Crystal & Case & Theory & Remark & Reactive adsorption energy from the gas (negative if exothermic) [eV] \\
\hline
SiH3(NMe2) adsorbed on bare Si(100), with buckled dimers (p(2×2)) & coverage 0.85 per nm², reacted: split into SiH3 (on Si) and C2H6N (on Si), 1 Si-N bond opened & r2SCAN+rVV10 & this method missed its lab check; other products may be lower & -2.52 \\
WCl5 adsorbed on dried amorphous SiO2, with strained, exposed Si and 1.4 free OH per nm² & coverage 0.69 per nm², reacted: its W on 1 O, 1 of its Cl on 1 Si, inserted into a surface bond, and in the surface 1 Si-O bond opened & ωB97M-V//r2SCAN+rVV10 & the same calculation in r2SCAN+rVV10 missed its lab check; one small patch, and a learned potential made the glass; the surface is metastable, as it has a lower form; other products may be lower & -2.19 \\